Computed values

We ran GGA-PBE on CdZnS2 (P-4m2) (-4.5% biaxial strain in the (001) plane, other dimensions held) (remark: without LO-TO splitting) and found that its highest phonon wavenumber at q = 0 (without LO–TO splitting) is 334 cm-1. We ran GGA-PBE on NiAs-type CuSn (P63/mmc) (remark: without LO-TO splitting) and found that its highest phonon wavenumber at q = 0 (without LO–TO splitting) is 215 cm-1.